Simulation summary

Mg2Cd3S3Se2 (R3m) by LDA => formation enthalpy -0.9 eV per atom
trigonal LaAuMgSb2 (No. 156) by HSE06 => calculated minimum vertical band gap 0.650 eV, Hill shear modulus 22.73 GPa, isotropic Young's modulus in the Voigt–Reuss–Hill (VRH) scheme 59.65 GPa, C11 115.2 GPa, C12 38.46 GPa, C13 29.66 GPa
hexagonal InGaAlAs3 (No. 186) by HSE06 => calculated minimum vertical band gap 0.939 eV
rhombohedral Mg2CdZnTe4 (No. 160) by PBEsol+D3(BJ) => cell volume per atom 31 Å³ per atom
BaZnSi3 (I4mm) by PBEsol (remark: without LO-TO splitting) => maximum zone-center phonon frequency (no LO-TO splitting) 331 cm^-1
HfTiMoPd (P4mm) by TM => density of states within about 0.2 eV of the Fermi energy 0.688 states/eV per atom, mean Fermi speed 3.688 10⁵ m/s
tetragonal TiVZn4 (No. 123) by MACE-MPA-0 (machine-learned potential) (remark: without LO-TO splitting) => maximum zone-center phonon frequency (no LO-TO splitting) 218 cm^-1
triclinic Ca2MgAl2Se6 (No. 1) by PET-OMat-S (machine-learned potential) => incompressibility 26 GPa
tetragonal RbCuS (No. 139) by r2SCAN (remark: without LO-TO splitting) => maximum zone-center phonon frequency (no LO-TO splitting) 414 cm^-1
LaAuAsH (P3m1) by PET-MAD-S 1.6 (machine-learned potential) => cell volume per atom 19 Å³ per atom
CaMn3O6 (R3) by r2SCAN (remark: without LO-TO splitting) => maximum zone-center phonon frequency (no LO-TO splitting) 670 cm^-1
trigonal In3PSb2 (No. 156) by LDA => cell volume per atom 31 Å³ per atom
HgZn3Te4 (P3m1) by LDA => formation enthalpy -0.3 eV per atom
rhombohedral FrRb2Ag3Bi2 (No. 166) by PBEsol => formation enthalpy -0.2 eV per atom
orthorhombic InSbO4 (No. 63) by MACE-MPA-0 (machine-learned potential) => lowest optical phonon frequency at Γ (imaginary shown as negative) 85.80 cm^-1
hexagonal NbRu3 (No. 194) by r2SCAN => lattice parameter along the a axis 5.551 Å, unit-cell parameter c 4.353 Å, crystallographic density Dx 11.32 g/cm3, mean distance to the closest neighbouring atom 2.701 Å, shortest interatomic distance involving Ru 2.699 Å